1. gaseous Ir(hfac)(CO)2, name: dicarbonyl(hexafluoroacetylacetonato)iridium: binary-encounter-Bethe (BEB) theory on G0W0 levels//ωB97X-D3(BJ) (remark: not checked against measurements) total electron-impact ionization cross section at 70 eV 28.6 Å², total electron-impact ionization cross section at 100 eV 29.7 Å², total electron-impact ionization cross section at 200 eV 26.0 Å², total electron-impact ionization cross section at 500 eV 16.6 Å², total electron-impact ionization cross section at 1000 eV 10.4 Å²
2. gaseous TiEtCl2, name: dichloro(ethyl)titanium: binary-encounter-Bethe (BEB) theory on G0W0 levels//ωB97X-D3(BJ) (remark: not checked against measurements) total electron-impact ionization cross section at 70 eV 16.7 Å², total electron-impact ionization cross section at 100 eV 16.1 Å², total electron-impact ionization cross section at 200 eV 12.6 Å², total electron-impact ionization cross section at 500 eV 7.36 Å², total electron-impact ionization cross section at 1000 eV 4.44 Å²
3. gaseous Ge(SMe)4, name: tetrakis(methanethiolato)germane: binary-encounter-Bethe (BEB) theory on G0W0 levels//ωB97X-D3(BJ) (remark: not checked against measurements) total electron-impact ionization cross section at 70 eV 32.7 Å², total electron-impact ionization cross section at 100 eV 30.7 Å², total electron-impact ionization cross section at 200 eV 23.1 Å², total electron-impact ionization cross section at 500 eV 13.0 Å², total electron-impact ionization cross section at 1000 eV 7.73 Å²
4. gaseous AlHEt2, name: diethylhydridoaluminium: binary-encounter-Bethe (BEB) theory on G0W0 levels//ωB97X-D3(BJ) (remark: not checked against measurements) total electron-impact ionization cross section at 70 eV 16.2 Å², total electron-impact ionization cross section at 100 eV 15.4 Å², total electron-impact ionization cross section at 200 eV 11.8 Å², total electron-impact ionization cross section at 500 eV 6.73 Å², total electron-impact ionization cross section at 1000 eV 4.03 Å²
5. gaseous InFBr, name: bromofluoroindium: binary-encounter-Bethe (BEB) theory on G0W0 levels//ωB97X-D3(BJ) (remark: not checked against measurements) total electron-impact ionization cross section at 70 eV 9.40 Å², total electron-impact ionization cross section at 100 eV 9.27 Å², total electron-impact ionization cross section at 200 eV 7.68 Å², total electron-impact ionization cross section at 500 eV 4.75 Å², total electron-impact ionization cross section at 1000 eV 2.96 Å²
6. gaseous GaMe2(OEt), name: ethoxodimethylgallium: binary-encounter-Bethe (BEB) theory on G0W0 levels//ωB97X-D3(BJ) (remark: not checked against measurements) total electron-impact ionization cross section at 70 eV 17.2 Å², total electron-impact ionization cross section at 100 eV 17.0 Å², total electron-impact ionization cross section at 200 eV 13.8 Å², total electron-impact ionization cross section at 500 eV 8.39 Å², total electron-impact ionization cross section at 1000 eV 5.21 Å²
7. gaseous SbH2(NEtMe), name: (ethylmethylamido)dihydridoantimony: binary-encounter-Bethe (BEB) theory on G0W0 levels//ωB97X-D3(BJ) (remark: not checked against measurements) total electron-impact ionization cross section at 70 eV 17.1 Å², total electron-impact ionization cross section at 100 eV 16.3 Å², total electron-impact ionization cross section at 200 eV 12.5 Å², total electron-impact ionization cross section at 500 eV 7.16 Å², total electron-impact ionization cross section at 1000 eV 4.29 Å²
8. gaseous Bi(NH2)3, name: triamidobismuth: binary-encounter-Bethe (BEB) theory on G0W0 levels//ωB97X-D3(BJ) (remark: not checked against measurements) total electron-impact ionization cross section at 70 eV 13.7 Å², total electron-impact ionization cross section at 100 eV 13.2 Å², total electron-impact ionization cross section at 200 eV 10.3 Å², total electron-impact ionization cross section at 500 eV 5.96 Å², total electron-impact ionization cross section at 1000 eV 3.59 Å²
9. gaseous WFCl3, name: trichlorofluorotungsten: binary-encounter-Bethe (BEB) theory on G0W0 levels//ωB97X-D3(BJ) (remark: not checked against measurements) total electron-impact ionization cross section at 70 eV 16.0 Å², total electron-impact ionization cross section at 100 eV 15.6 Å², total electron-impact ionization cross section at 200 eV 12.4 Å², total electron-impact ionization cross section at 500 eV 7.31 Å², total electron-impact ionization cross section at 1000 eV 4.44 Å²
10. gaseous PMe3, name: trimethylphosphine: binary-encounter-Bethe (BEB) theory on G0W0 levels//ωB97X-D3(BJ) (remark: not checked against measurements) total electron-impact ionization cross section at 70 eV 13.7 Å², total electron-impact ionization cross section at 100 eV 13.1 Å², total electron-impact ionization cross section at 200 eV 10.0 Å², total electron-impact ionization cross section at 500 eV 5.71 Å², total electron-impact ionization cross section at 1000 eV 3.42 Å²
11. gaseous ScH(NHMe)2, name: hydridobis(methylamido)scandium: binary-encounter-Bethe (BEB) theory on G0W0 levels//ωB97X-D3(BJ) (remark: not checked against measurements) total electron-impact ionization cross section at 70 eV 16.4 Å², total electron-impact ionization cross section at 100 eV 15.9 Å², total electron-impact ionization cross section at 200 eV 12.5 Å², total electron-impact ionization cross section at 500 eV 7.33 Å², total electron-impact ionization cross section at 1000 eV 4.44 Å²
12. gaseous Zn(OH)(acac), name: (acetylacetonato)(hydroxo)zinc: binary-encounter-Bethe (BEB) theory on G0W0 levels//ωB97X-D3(BJ) (remark: not checked against measurements) total electron-impact ionization cross section at 70 eV 18.9 Å², total electron-impact ionization cross section at 100 eV 19.3 Å², total electron-impact ionization cross section at 200 eV 16.7 Å², total electron-impact ionization cross section at 500 eV 10.6 Å², total electron-impact ionization cross section at 1000 eV 6.70 Å²